When Sn₃CdO₄ (space group P4mm, no. 99) is calculated with PBE+D3(BJ), the lowest optical phonon at the zone centre (negative if imaginary) is 19.57 cm⁻¹. We ran vdW-DF-cx on MgHgS2 (space group R3m) (+3% biaxial strain in the (0001) plane, other dimensions held) and found that its lowest optical phonon at the zone centre (negative if imaginary) is 56.84 cm⁻¹.